Calculated properties

At the r²SCAN+rVV10 level, a top Pd atom (originally bonded to 4 Cl) carrying 2 NMe2 (the surface has 2 Cl fewer) on α-PdCl2(110) (1.55 nm² cell) shows an atomic charge of Pd from Bader analysis of 0.70 e, a combined Bader charge of the ligands of -0.23 e, an outward displacement of the Pd atom of 0.97 Å, a shortest Pd–surface bond length of 2.36 Å and a remaining back-bond count of the Pd atom to the surface of 2.
At the r²SCAN level, palladium at an interstitial site (Pd_i) in HfSiO4 [#141] (remark: this charge state isn't settled) shows a Q_Bader(Pd), q = +2 of 0.79 e.